DFT results

At the LDA level, ZrFe2In (space group P4/mmm) shows a C12 of 123.9 GPa, a C13 of 143.4 GPa, a C33 of 238.9 GPa, a C44 of 90.94 GPa, a highest spin moment of any atom of 0.545 Bohr magnetons and a MAE (positive for easy axis) of -0.018 meV per atom.
At the r²SCAN level, Y8ON (space group C2, no. 5) (+3% biaxial strain in the (010) plane, other dimensions held) shows an electronic density of states near the Fermi level (within about 0.2 eV) of 1.461 states/eV per atom, an E(ε) − E(0) of 14.64 meV per atom and an average in-plane stress (tensile positive) of 2.506 GPa.